{"compound": "amorphous In-Ga-Zn oxide (In:Ga:Zn = 2:1:3)", "system": "Zn atom (bonded to 4 O; 2.55 Å from the defect) (the lower in coupling of 2 such) at interstitial H (charge -1; as a hydroxyl; nearest metals Zn at 2.6 Å, Zn at 2.6 Å, In at 2.6 Å, In at 2.8 Å and In at 2.8 Å)", "method": "HSE06 on r2SCAN geometries", "remark": "such values missed their lab check; a learned potential made the glass; it may ionize in a larger cell; metals trap two of the electrons, and in HSE06 such forms are almost never as stable as charge +1; includes a lasting rearrangement of the glass; the sign means little, as η is near 1", "⁶⁷Zn NMR quadrupolar coupling parameter C_Q [MHz]": -13.9}
{"compound": "amorphous Ga-Zn oxide (Ga:Zn = 1:5)", "system": "Zn atom (bonded to 4 O; 2.96 Å from the defect) at interstitial H (charge -1; as H on metal; nearest metals Zn at 1.7 Å, Zn at 1.8 Å, Zn at 2.9 Å, Zn at 3.0 Å and Ga at 3.1 Å)", "method": "LAK on r2SCAN geometries", "remark": "such values missed their lab check; a learned potential made the glass; usually not the lowest form at this charge", "⁶⁷Zn NMR quadrupolar coupling parameter C_Q [MHz]": 21.1}
{"compound": "amorphous oxide of Ga and Zn in the atomic ratio 1:1", "system": "Zn atom (bonded to 6 O; 3.85 Å from the defect) at an O vacancy (charge +2; the missing O was bonded to 2 Ga and 2 Zn; nearest metals Ga at 1.9 Å, Zn at 2.2 Å, Zn at 2.3 Å, Ga at 3.3 Å and Zn at 3.6 Å)", "method": "HSE06 on r2SCAN geometries", "remark": "such values missed their lab check; a learned potential made the glass; includes a lasting rearrangement of the glass", "⁶⁷Zn NMR quadrupolar coupling parameter C_Q [MHz]": 13.0}
{"compound": "amorphous oxide of Ga and Zn in the atomic ratio 2:1", "system": "Zn atom (bonded to 4 O; 2.52 Å from the defect) at interstitial H (charge +1; as a hydroxyl; nearest metals Zn at 2.3 Å, Ga at 2.4 Å, Zn at 2.5 Å, Ga at 2.7 Å and Ga at 3.2 Å)", "method": "LAK on r2SCAN geometries", "remark": "such values missed their lab check; a learned potential made the glass; includes a lasting rearrangement of the glass", "⁶⁷Zn NMR quadrupolar coupling parameter C_Q [MHz]": 28.9}
{"compound": "amorphous In-Zn oxide (In:Zn = 1:5)", "system": "Zn atom (bonded to 4 O at 1.94 to 2.03 Å), defect-free, quenched sample 5", "method": "LAK on r2SCAN geometries", "remark": "such values missed their lab check; a learned potential made the glass", "⁶⁷Zn NMR quadrupolar coupling parameter C_Q [MHz]": 10.6}
{"compound": "amorphous oxide of Ga and Zn in the atomic ratio 1:2", "system": "Zn atom (bonded to 4 O at 1.96 to 2.03 Å), quenched sample no. 4, free of defects", "method": "LAK on r2SCAN geometries", "remark": "such values missed their lab check; a learned potential made the glass", "⁶⁷Zn NMR quadrupolar coupling parameter C_Q [MHz]": -13.7}
{"compound": "amorphous oxide of In and Zn in the atomic ratio 1:3", "system": "Zn atom (bonded to 4 O; 2.71 Å from the defect) at an O vacancy (charge +2; the missing O was bonded to 1 In and 3 Zn; nearest metals Zn at 2.3 Å, In at 2.3 Å, Zn at 2.6 Å, Zn at 2.7 Å and Zn at 2.7 Å)", "method": "DFT-r2SCAN", "remark": "such values missed their lab check; a learned potential made the glass", "⁶⁷Zn NMR quadrupolar coupling parameter C_Q [MHz]": 20.7, "EFG asymmetry parameter η": 0.16}
{"compound": "amorphous mixed oxide of indium, gallium and zinc in the atomic proportions 2:1:2", "system": "Zn atom (bonded to 4 O; 3.93 Å from the defect) at interstitial H (charge -1; as a hydroxyl; nearest metals In at 2.7 Å, Zn at 2.7 Å, Zn at 2.7 Å, Ga at 2.9 Å and Zn at 3.0 Å)", "method": "DFT-r2SCAN", "remark": "such values missed their lab check; a learned potential made the glass; metals trap two of the electrons, and in HSE06 such forms are almost never as stable as charge +1; includes a lasting rearrangement of the glass", "⁶⁷Zn NMR quadrupolar coupling parameter C_Q [MHz]": -25.9, "EFG asymmetry parameter η": 0.54}
{"compound": "amorphous mixed oxide of indium, gallium and zinc in the atomic proportions 1:1:4", "system": "Zn atom (bonded to 3 O; to 4 O without the defect; 2.06 Å from the defect) at an O vacancy (charge 0; the missing O was bonded to 3 Zn; nearest metals Zn at 1.6 Å, Zn at 1.7 Å, Zn at 2.1 Å, Zn at 3.0 Å and Zn at 3.0 Å)", "method": "DFT-r2SCAN", "remark": "such values missed their lab check; a learned potential made the glass", "⁶⁷Zn NMR quadrupolar coupling parameter C_Q [MHz]": -32.7, "EFG asymmetry parameter η": 0.72}
{"compound": "amorphous In-Zn oxide (In:Zn = 1:2)", "system": "Zn atom (bonded to 3 O at 1.85 to 1.91 Å), defect-free, quenched sample 7", "method": "r2SCAN with semicore states", "remark": "such values missed their lab check; a learned potential made the glass", "⁶⁷Zn NMR quadrupolar coupling parameter C_Q [MHz]": 56.6}
{"compound": "amorphous mixed oxide of indium, gallium and zinc in the atomic proportions 1:3:6", "system": "Zn atom (bonded to 5 O; to 4 O without the defect; 3.74 Å from the defect) at an O vacancy holding one H (charge +1; as H on metal; the missing O was bonded to 1 Ga and 3 Zn; nearest metals Ga at 1.7 Å, Zn at 2.0 Å, Zn at 2.1 Å, Zn at 2.6 Å and Zn at 3.4 Å)", "method": "HSE06 on r2SCAN geometries", "remark": "such values missed their lab check; a learned potential made the glass", "⁶⁷Zn NMR quadrupolar coupling parameter C_Q [MHz]": 14.6}
{"compound": "amorphous mixed oxide of indium, gallium and zinc in the atomic proportions 3:2:1", "system": "Zn atom (bonded to 3 O; to 4 O without the defect; 1.86 Å from the defect) at an O vacancy (charge 0; the missing O was bonded to 1 In, 1 Ga and 2 Zn; nearest metals In at 1.7 Å, Zn at 1.9 Å, Zn at 2.2 Å, Ga at 2.6 Å and In at 3.6 Å)", "method": "DFT-r2SCAN", "remark": "such values missed their lab check; a learned potential made the glass; includes a lasting rearrangement of the glass", "⁶⁷Zn NMR quadrupolar coupling parameter C_Q [MHz]": 20.6, "EFG asymmetry parameter η": 0.71}
{"compound": "amorphous mixed oxide of indium, gallium and zinc in the atomic proportions 1:1:2", "system": "Zn atom (bonded to 4 O; 3.56 Å from the defect) at an O vacancy holding two H (charge +2; as one H on metal and a hydroxyl; the missing O was bonded to 1 In, 1 Ga and 2 Zn; nearest metals Zn at 2.0 Å, Zn at 2.0 Å, In at 2.2 Å, Ga at 2.4 Å and Zn at 3.4 Å)", "method": "DFT-r2SCAN", "remark": "such values missed their lab check; a learned potential made the glass", "⁶⁷Zn NMR quadrupolar coupling parameter C_Q [MHz]": 14.3, "EFG asymmetry parameter η": 0.69}